When an O atom (bonded to C, and to Si of the surface) of intact adsorbed acetic acid on CoSi2(111) without adsorbates, its outer trilayer consisting of one Co plane between two Si planes (at a coverage of 0.91/nm²) is calculated with PBEsol ΔSCF on r2SCAN+rVV10 geometries (remark: not checked against measurements; at best metastable, as a reacted form is lower), the chemical shift of the oxygen 1s binding energy relative to oxygen bonded to carbon in AcOH vapour, corrected by adding the work function of the adsorbate-free surface is 0.05 eV. When the aqueous GeCl3-OGeH3 + HF2⁻ reaction (Ge–O cleavage, GeO2 cluster model) (1 M etchant, 3 more waters treated explicitly, associative channel) is calculated with ωB97M-V/C-PCM//B3LYP-D4 (remark: this method missed its lab check; the change with temperature is unreliable; rough, as its top isn't a saddle), the log10(k_Eyring/s⁻¹) per bond at 80 °C with 1 mol/L etchant is 4.0. We ran HSE06 + Boltzmann transport with a constant mean free path on orthorhombic IrSn4 (space group Ccce, no. 68) (DFT-r2SCAN optimised structure, c0 < a0 < b0) (remark: the same calculation in r2SCAN missed its lab check) and found that its ordinary Hall coefficient R0 at 295 K in a weak field parallel to a (negative for electron-like carriers) is 5.75 ×10⁻¹⁰ m³/C, its ordinary Hall coefficient R0 at 295 K in a weak field parallel to b (negative for electron-like carriers) is 4.36 ×10⁻¹⁰ m³/C, its low-field ordinary Hall coeff. (295 K, B ∥ c, n-type negative) is 5.30 ×10⁻¹⁰ m³/C and its direction-averaged ordinary low-field Hall coefficient RH at 295 K (negative for electrons) is 5.14 ×10⁻¹⁰ m³/C. When W on In's site near the interface of amorphous HfO2 on amorphous In3GaZn2O8 (6.6 Å into the amorphous In3GaZn2O8 from interface 1) is calculated with HISS (remark: one site in one model; shallow levels aren't counted), the stable charge state at the VBM of amorphous In3GaZn2O8 is 3 e and the stable defect charge for the Fermi level at the bottom of the conduction band of amorphous In3GaZn2O8 is 2 e. We ran r2SCAN with half a core hole on an O atom (neighbours In at 2.07 Å (which has 6 O), In at 2.10 Å (5 O), In at 2.12 Å (5 O); 2.43 Å from the defect) at an O vacancy (charge +2; the missing O was bonded to 2 In, 1 Ga and 1 Zn; nearest metals Zn at 2.2 Å, In at 2.5 Å, In at 2.6 Å, Ga at 3.0 Å and Ga at 3.3 Å) in low-density non-crystalline InGaZnO4 (mass density 5.53 g/cm³) (1 eV smearing, energy calibration from the experimental ZnO peak position) (remark: such values missed their lab check; a learned potential made the glass; includes a lasting rearrangement of the glass) and found that its oxygen K-edge XAS onset (0.25 Mb cross-section threshold) is 530.62 eV, its centroid energy of the O K-edge absorption spectrum between 528 and 548 eV is 538.37 eV, its E_peak (O K-edge XAS, peak 1 of 3) is 533.0 eV, its O K-edge NEXAFS peak energy (2nd peak out of 3) is 539.2 eV and its O K-edge photoabsorption peak location (no. 3 of 3) is 546.8 eV. We ran DFT (r2SCAN) on the Cl-doped Σ27(115)[1-10] STGB in fcc Cu (solute on the Cu site 1.1 Å away from the interface plane, boundary area of 1.00 nm² per solute atom) (remark: this method missed its lab check) and found that its segregation energy relative to a substitutional site in bulk Cu (negative = favorable segregation) is -0.53 eV. We ran B2GP-PLYP-D3(BJ)//ωB97X-D3(BJ) on the gas-phase dissociation W(tBu)F5 → WF5 + tBu (remark: not checked against measurements) and found that its energy required to break the bond at T = 0 K is 1.88 eV. When a Si atom (bonded to 4 O at 1.60 to 1.62 Å; 4.6 Å into the amorphous SiO2 from the interface) in a stack of SiO2 on Si(110) (model 2) is calculated with PBEsol ΔSCF on HSE06 geometries (remark: atoms' shifts narrowly missed their lab check; one small model of the interface; the frozen core made Si's shifts 12% too large in test molecules; includes this model's interface dipole), the Si 2p core-level shift with respect to the mean binding energy in the silicon interior is 3.72 eV, the initial-state Si 2p core-level shift with respect to the average line position in the Si interior is 1.40 eV and the final-state term of ΔEB(Si 2p) relative to the mean line in the Si interior is 2.32 eV. When an O atom (bonded to 3 In and 1 Zn; 3.46 Å from the defect) at interstitial H (charge -1; as H on metal; nearest metals In at 1.7 Å, In at 1.9 Å, In at 2.7 Å, In at 2.8 Å and In at 3.4 Å) in amorphous indium-zinc oxide (1:1 In:Zn) is calculated with DFT (r2SCAN) (remark: not checked against measurements; a learned potential made the glass; usually not the lowest form at this charge; without the cell's charged background, about 0.2 eV higher per unit of positive charge; with the core hole its sign may differ), the O 1s binding energy shift in the initial-state approximation, relative to the O mean in the pristine film is -0.01 eV and the initial-state oxygen 1s core-electron binding energy minus that of the same atom without the defect is 0.02 eV. We ran r2SCAN + Boltzmann transport with a constant mean free path on orthorhombic Ba2Cd3Bi4 (space group Cmce, no. 64) (at the r2SCAN equilibrium geometry, lattice constants ordered a < c < b) (remark: this method missed its lab check; without dispersion, so weakly bound layers or chains may lie too far apart; the mean Hall coefficient's sign depends on the scattering that is assumed; may not be converged; so anisotropic that a polycrystal's value can lie far from the mean) and found that its ordinary Hall coefficient R0 at 295 K in a weak field parallel to a (negative for electron-like carriers) is 30.8 ×10⁻¹⁰ m³/C, its ordinary Hall coefficient R0 at 295 K in a weak field parallel to b (negative for electron-like carriers) is 7.87 ×10⁻¹⁰ m³/C, its low-field ordinary Hall coeff. (295 K, B ∥ c, n-type negative) is 7.26 ×10⁻¹⁰ m³/C and its direction-averaged ordinary low-field Hall coefficient RH at 295 K (negative for electrons) is 15.3 ×10⁻¹⁰ m³/C. When the Ruddlesden-Popper form of Ca3Ti2O7 ((001) film at 0% biaxial strain, space group Cmc21, the ideal Ruddlesden-Popper cell's axes a ≤ b) is calculated with DFT (PBEsol) (remark: not checked against measurements; the cell is polar, so this may be a frozen ferroelectric's response), the ionic polarization P_ion (nominal charges) is 13.6 μC/cm2. When one H2O molecule in hydrogenated a-Si containing 10 atomic percent hydrogen (represented by H12Si108) (static, min.-energy site, 1 cell, d(center–nearest atom) = 2.66 Å in pristine glass, min. contact d(H···H) = 1.77 Å) is calculated with r2SCAN+rVV10 (remark: a learned potential made the glass; bonds of the glass change; for the intact gas, which may also react with the glass), the net AIM charge on the molecule is -0.06 e, the largest bond distance within the molecule is 0.988 Å, the maximum displacement magnitude among the glass matrix atoms is 0.66 Å and the host strain energy is 0.41 eV. We ran ωB97M(2) with measured sublimation enthalpies on the reaction Mo(PhEt)2(g) + 22/3 (CH3)2NNH2(g) → Mo(s) + 22/3 CH3NCH2(g) + 22/3 HCN(g) + 26/3 CH4(g) (PhEt: ethylbenzene) (remark: the same calculation in ωB97M-V missed its lab check) and found that its enthalpy of reaction at 298 K is 1.89 eV. When the etch step H2O2(g) → H2O (near the surface, with no covalent bond to it) + O (on the site's own Si and its neighbour Si), with the surface's Si-Si parted (the first reaction of H2O2 near the Si-Si back bond of (*O)(*Si)(*SiH)SiH; O inserted in one of its back bonds) on silicon (100)-(2×1) with a single hydrogen on each dimer atom (periodic surface cell, 1.18 nm² in area) is calculated with HSE06-D3(BJ)//r2SCAN+rVV10 with a ωB97M-V cluster correction (remark: r2SCAN+rVV10 missed its lab check on barriers; another bond may react more easily), the activation energy from the adsorbed state is 1.15 eV, the relative energy of the transition state, with the separated reactants as zero is 0.82 eV, the activation energy of the reverse reaction is 6.75 eV and the maximum energy climb along the reaction path, from any state to a later one is 1.15 eV. We ran ωB97M-V//ωB97X-D3(BJ) on the gas-phase dissociative ionization e⁻ + Te(OH)(OMe) → Te(OMe) + OH⁺ + 2 e⁻ (remark: not checked against measurements) and found that its Eth (thermochemical, 0 K) is 15.80 eV. When a Pca2_1 Hf0.5Zr0.5O2 (111) slab in vacuum (2 cation layers) (c-axis polarization, alternating hafnium and zirconium planes, uncovered surfaces) is calculated with one-shot HSE06 on r2SCAN+rVV10 orbitals and geometries (remark: not checked against measurements; the k-mesh can miss a band edge), the IP of the P+ surface is 7.24 eV, the ionization energy of the negative polar surface is 7.99 eV, the E_vac − E_CBM at the positive polar face is 2.04 eV, the EA of the negatively polarized surface is 2.79 eV and the calculated band gap Eg (counting any surface states) is 5.20 eV.